Simulation summary

Q: What does BLYP give for the (110) surface of NbFeZn2 (space group P4/mmm) (7.7 Å film) (remark: doubtful: it includes the strain energy of another functional's geometry)?
A: The surface energy is 1.0 J/m².